Within r2SCAN, a (110)-oriented surface of dicobalt carbide (Co₂C) (Pnnm, no. 58) (Co termination above Co and 2 C) is found to have a specific surface energy of 2.06 J/m².